When Cu on Ge's site in diamond-cubic Ge (space group Fd-3m) (charge -3) is calculated with r²SCAN (remark: sensitive to a small gap between the defect's levels), the stretching force constant between copper and each of its 4 nearest germanium atoms is 6.7 eV/Å².